r2SCAN+rVV10 predicts that ZnInSb in Pnma has a states at Fermi level with spin-orbit coupling of 0.09 per eV per atom.

r²SCAN predicts that Y2Ni2Au in Cmmm has a states at Fermi level with spin-orbit coupling of 0.75 per eV per atom.

r2SCAN+rVV10 predicts that PtIrS4 in C2/m has a states at Fermi level with spin-orbit coupling of 0.36 per eV per atom and a cohesive energy with spin-orbit coupling of 4.54 eV/atom.

r²SCAN predicts that Li2ZnSn in Fm-3m has a states at Fermi level with spin-orbit coupling of 0.25 per eV per atom.

r2SCAN+rVV10 gives CuPd2Te6 in P-31m a states at Fermi level with spin-orbit coupling of 0.55 per eV per atom.

r²SCAN predicts that HfZrTi2N4 in P2/m has a states at Fermi level with spin-orbit coupling of 0.39 per eV per atom and a cohesive energy with spin-orbit coupling of 6.89 eV/atom.

r²SCAN predicts that MoPd5Au4 in P4/mmm has a states at Fermi level with spin-orbit coupling of 0.54 per eV per atom.

r²SCAN gives Gd2HfN3 in P-3m1 a states at Fermi level with spin-orbit coupling of 0.18 per eV per atom.

r²SCAN predicts that Ba3Lu2OsO9 in P-3m1 has a states at Fermi level with spin-orbit coupling of 0.26 per eV per atom.

r²SCAN predicts that Pd6AlSb in P4/mmm has a states at Fermi level with spin-orbit coupling of 0.20 per eV per atom.

r²SCAN predicts that RhAu4 in I4/m has a states at Fermi level with spin-orbit coupling of 0.49 per eV per atom.

r²SCAN gives Y2AgAu6 in C2/m a states at Fermi level with spin-orbit coupling of 0.45 per eV per atom.

r²SCAN gives MgPt9Sn2 in P4/mmm a states at Fermi level with spin-orbit coupling of 0.49 per eV per atom.

r²SCAN predicts that FeRh3Ir4 in C2/m has a states at Fermi level with spin-orbit coupling of 0.99 per eV per atom and a cohesive energy with spin-orbit coupling of 5.80 eV/atom.

r²SCAN gives Zr6Fe2Au in Immm a states at Fermi level with spin-orbit coupling of 0.81 per eV per atom.

r²SCAN gives Sr2Pt6BSb in R-3m a states at Fermi level with spin-orbit coupling of 0.27 per eV per atom.

r²SCAN predicts that MoPdPt in Imm2 has a states at Fermi level with spin-orbit coupling of 0.65 per eV per atom.

r²SCAN predicts that Ba2Ag3AuGa4 in P-4m2 has a states at Fermi level with spin-orbit coupling of 0.57 per eV per atom.

r²SCAN gives Ti4VIr5 in Pmmm a states at Fermi level with spin-orbit coupling of 0.58 per eV per atom and a cohesive energy with spin-orbit coupling of 6.37 eV/atom.

r²SCAN gives Hf3InC in Cmcm a states at Fermi level with spin-orbit coupling of 0.51 per eV per atom.

r²SCAN predicts that Y4AuAl12 in Im-3m has a states at Fermi level with spin-orbit coupling of 0.31 per eV per atom.

r2SCAN+rVV10 predicts that Ca2Au2BiSb in Pm has a states at Fermi level with spin-orbit coupling of 0.07 per eV per atom.

r²SCAN gives YbPa3O8 in Pm-3m a states at Fermi level with spin-orbit coupling of 0.87 per eV per atom.

r²SCAN gives PuPtHg in Cmcm a states at Fermi level with spin-orbit coupling of 0.77 per eV per atom.

r²SCAN gives La3Ni4Sb4 in Immm a states at Fermi level with spin-orbit coupling of 0.44 per eV per atom.

r²SCAN predicts that Ba3Pt4In2 in C2/m has a states at Fermi level with spin-orbit coupling of 0.37 per eV per atom.

r²SCAN gives Ba3Pt2InO9 in P6_3/mmc a states at Fermi level with spin-orbit coupling of 0.43 per eV per atom.

r²SCAN gives PaNiBN in P4/nmm a states at Fermi level with spin-orbit coupling of 0.33 per eV per atom.

r²SCAN predicts that HfIr2Zn in P4/mmm has a states at Fermi level with spin-orbit coupling of 0.32 per eV per atom and a cohesive energy with spin-orbit coupling of 5.83 eV/atom.

r²SCAN gives Rh2Pd2Pt in Cmcm a states at Fermi level with spin-orbit coupling of 1.47 per eV per atom.

r²SCAN predicts that Ca2Ag2Sn in P4/mbm has a states at Fermi level with spin-orbit coupling of 0.38 per eV per atom.

r²SCAN gives Hf2NiSi3 in Fmmm a states at Fermi level with spin-orbit coupling of 0.16 per eV per atom and a cohesive energy with spin-orbit coupling of 5.77 eV/atom.